DFT (PBEsol) gives Ge_B (site 2 of 6) in rhombohedral AlB6N4P3 [R3m, No. 160] (16.7% Ge substitution) a density of states within about 0.4 eV of the Fermi energy of 0.089 states/eV per atom. r2SCAN meta-GGA predicts that Co4Al3Ge [Pmmm] has a lattice parameter along the a axis of 2.854 Å, a lattice constant b of 4.006 Å and a c of 8.005 Å.